Simulation summary

Calculations on WLi₄O₄ (space group I4/m) with DFT (PBE) yield an a-axis lattice constant of 7.793 Å, a cell parameter along the c axis of 3.103 Å, a mass per unit volume of 4.858 g/cc, an average nearest-neighbor distance ⟨d_NN⟩ of 1.921 Å and an avg. distance from W to its 4 NNs of 1.941 Å. With HSE06@PBE, we obtain for the (11-20) surface of LaYO3 (space group P3m1) (5.7 Å film) a computed minimum direct band gap of 4.021 eV. Calculations on the ordered AlP₀.₆As₀.₄ (1 0 0) surface (space group Imm2) (film thickness 4.0 Å) with vdW-DF-cx yield an electron affinity (EA) of 3.79 eV. With DFT (PBEsol), we obtain for the TaGe₂ (0 0 1) surface (space group Fddd) (film thickness 11.1 Å) an average nearest-neighbor distance ⟨d_NN⟩ of 2.594 Å, a slab thickness between the outermost nuclei of 9.318 Å and a minimum distance between any two atoms of 2.536 Å. Calculations on a 2D form of rhombohedral BN (3-layer slab) with DFT (PBEsol) (remark: doubtful) yield a valence band maximum below the vacuum level of 5.95 eV. With DFT (r2SCAN), we obtain for the SnS (0 1 0) surface (space group Pnma) (film thickness 4.0 Å) a valence band maximum below the vacuum level of 5.32 eV. In experiments on SnS (Pnma), the ionisation energy is 4.71 eV (single crystal, 300 K, XPS). With DFT (PBE), we obtain for a substitutional P impurity at the Ge site in ordered Si₀.₅Ge₀.₅ (space group P3m1) (1 out of 18) (remark: doubtful: it includes the strain energy of another functional's geometry) a substitutional energy of 0.28 eV. With PET-OMat-S (machine-learned potential), we obtain for a neutral N vacancy (site 1 of 6) in AlGa₃In₂N₆ (space group P3m1) (pure-element reservoirs, 48-atom supercell) a formation energy of 2.13 eV.